DFT results

When Zr substituting for Ti in Hf3TiC4 in Cmmm (1 in 4) is calculated with r2SCAN, the density of states within about 0.4 eV of the Fermi energy is 0.128 states/eV per atom. When a (010)-oriented slab of PtGe2 (~12 Å thick) is calculated with r2SCAN, the density of states within about 0.2 eV of the Fermi energy is 0.408 states/eV per atom.